Calculated properties

| crystal | symmetry | system | functional | remark | result | experiment |
|---|---|---|---|---|---|---|
| In2SeS | Pm | As substituting for S (site 2 of 2), 1 in 8 | PBE+D3(BJ) | - | substitutional energy 1.76 eV | - |
| ordered AlAs0.75P0.25 | #215 | - | DFT (r2SCAN) | - | B_0 80 GPa | - |
| Na2LiGa3S3Se3 | #157 | (10-10) face, 11.1 Å thin film | DFT-PBEsol | doubtful: the cells may differ in a second way, such as a distortion that only some of them made, so their differences needn't come from the stated change | conduction band minimum below the vacuum level 3.96 eV | - |
| Cu2MnGaTe4 | I-4 | Sn substituting for Ga, 1 in 4 | DFT (r2SCAN) | - | DOS near E_F (about ±0.4 eV) 0.257 states/eV per atom; spin polarization ratio near the Fermi energy 68.18 %; net spin magnetization integrated over the cell 17 Bohr magnetons; maximum site-projected spin moment 4.111 Bohr magnetons | - |
| MgZn2O3 | #156 | substitutional Al on the Zn site (site 2 of 4), 1 in every 12 substituted | DFT-PBEsol | - | substitutional energy -2.57 eV | - |
| beta-Si3N4 | - | neutral Si self-interstitial, 28-atom host supercell, Si-rich regime | vdW-DF-cx | doubtful: it includes the strain energy of another functional's geometry | defect formation enthalpy ΔH_f 5.71 eV | - |
| PbCdSSe | #156 | substitutional Bi on the Cd site, 1 in every 9 substituted | r²SCANh | doubtful | net spin magnetization integrated over the cell 1 Bohr magnetons | - |
| Ti3Hf2C2N3 | R3m | neutral Ti vacancy (site 3 of 3), 40-atom cell | DFT-PBE | - | DOS near E_F (about ±0.4 eV) 0.320 states/eV per atom | - |
| TiGeSi | #43 | (1 0 0) face, 3.7 Å thin film | DFT-PBE | - | E_surf 1.56 J m⁻² | - |
| ZrSnS4 | Imma | neutral Sn-on-S antisite (next to 2 Sn and 1 Zr), 24-atom cell | DFT-PBE | - | calculated maximum bandgap in the neighbourhood of the Fermi energy 0.647 eV; calculated energy gap between occupied and unoccupied states 0.647 eV | - |
| rutile SnO2 | - | (1 0 0) face, 4.8 Å thin film | hybrid DFT (HSE06) | - | conduction band minimum below the vacuum level 5.92 eV | SnO2 (P42/mnm): electron affinity 4.8 eV |
| In2AlGaS6 | #146 | substitutional Pb on the In site (site 1 of 2), 1 in every 6 substituted | DFT-PBE | doubtful | net spin magnetization integrated over the cell 0.118 Bohr magnetons; maximum site-projected spin moment 0.016 Bohr magnetons | - |